First-principles data

formula	symmetry	theory	result
MnTeSe	F$\bar{4}$3m	r2SCAN	electrons per atom (filled shells, Mn 3d) 5.4; band centre from the Fermi level (filled shells, Mn 3d) -3.61 eV; electrons per atom (filled shells, Te 5s) 1.9; band centre from the Fermi level (filled shells, Te 5s) -11.52 eV; electrons per atom (filled shells, Te 5p) 4.3; band centre from the Fermi level (filled shells, Te 5p) -3.14 eV
Sr6AsP2	Pnnm	r2SCAN+rVV10	electrons per atom (filled shells, As 4s) 1.8; band centre from the Fermi level (filled shells, As 4s) -10.18 eV; electrons per atom (filled shells, As 4p) 5.0; band centre from the Fermi level (filled shells, As 4p) -2.08 eV; electrons per atom (filled shells, P 3p) 5.0; band centre from the Fermi level (filled shells, P 3p) -2.17 eV
La$_5$Sc$_4$Ga$_4$	I4/m	r2SCAN	electrons per atom (filled shells, La 5d) 2.1; band centre from the Fermi level (filled shells, La 5d) -1.25 eV; electrons per atom (filled shells, La 4f) 0.1; band centre from the Fermi level (filled shells, La 4f) -0.82 eV; electrons per atom (filled shells, Sc 3d) 1.7; band centre from the Fermi level (filled shells, Sc 3d) -1.13 eV
RbSc(SeO$_3$)$_2$	P6$_3$mc	r2SCAN	electrons per atom (filled shells, Rb 4p) 6.0; band centre from the valence band top (filled shells, Rb 4p) -8.55 eV; electrons per atom (filled shells, Sc 3d) 1.2; band centre from the valence band top (filled shells, Sc 3d) -3.09 eV; electrons per atom (filled shells, Se 4p) 2.1; band centre from the valence band top (filled shells, Se 4p) -4.61 eV